{"compound": "AuSbS2", "space_group": "C2/c", "method": "r2SCAN meta-GGA", "ρ_calc [g cm⁻³]": 5.80, "E_hull (compound itself excluded from the hull) [meV atom⁻¹]": 26, "cohesive energy of the solid [eV per atom]": 3.17}
{"compound": "VAg4Au4", "space_group": "I4/mmm", "method": "r2SCAN meta-GGA", "E_form [eV per atom]": 0.0}